Within r²SCAN+rVV10, NiAu2(NH3)2(CN)4 (space group C2/c, no. 15) is found to have an average Bader charge of Ni of 1.33 e, an average Bader charge of Au of 0.32 e, an average Bader charge of C of 0.89 e, an average Bader charge of N of -1.34 e and an average Bader charge of H of 0.41 e.

LuNiP (lutetium nickel phosphide) (space group P6_3/mmc, no. 194) was studied in DFT (r2SCAN), where its average Bader charge of Lu equals 1.75 e, its average Bader charge of Ni equals -0.51 e and its average Bader charge of P equals -1.24 e.